First-principles data

La2Ru2Zn (Immm) / DFT (PBEsol) / min. optical phonon freq. at Γ (imag. as negative) 57.58 cm⁻¹
ZrTiGe2Sb2 (P4mm) / HSE06 hybrid DFT / theoretical energy gap 0.00 eV